First-principles data

DFT (r2SCAN) predicts that an O vacancy holding two H in amorphous In-Ga-Zn oxide (In:Ga:Zn = 3:1:2) (remark: a learned potential made the glass; not checked against measurements; the RPA puts such levels lower in energy) has a standard deviation of the (+2/0) charge transition level over sites of 0.19 eV.
HISS gives V_OH defect (one H inside an O vacancy) in a-In-Ga-Mg-O with In:Ga:Mg = 1:1:1 (remark: a learned potential made the glass; not checked against measurements; some of its traps are shallow in r2SCAN, and may ionise in a larger cell) a standard deviation of the (+1/-1) charge transition level over sites of 0.34 eV and a site-to-site variation (standard deviation) of the +1/-1 level, after any energetically favorable hop at each charge of 0.32 eV.